Task: estimate the rev-vdW-DF2 result for Si2H6 on nickel-terminated δ-Ni2Si(100) (axes b < a < c) with a pre-existing CH2CHCH2 coverage of 2.9 per nm² (1.05 nm² surface supercell) (remark: the layer rearranges into a higher form than its reference, and a lower one may exist; it may split as it lands).
Answer: smallest bond length between Si of the adsorbate and Ni of the surface 2.25 angstrom, smallest bond length between H of the adsorbate and Ni of the surface 1.55 angstrom, maximum Si-H bond length within the adsorbate 1.77 angstrom and Si-Si bond length of the adsorbed species 2.35 angstrom